BaIrO3 (P63mc), (11-20) surface, 11.4 Å film
functional: HISS
N(E) within ~0.2 eV of E$_F$: 0.163 states/eV per atom